Calculated properties

A native Al interstitial in monoclinic GaAlO$_3$ was studied in DD-RSH-CAM, where its (1+/3+) charge transition level above the VBM equals 5.21 eV and its (1+/3+) charge transition level below the CBM equals 1.81 eV.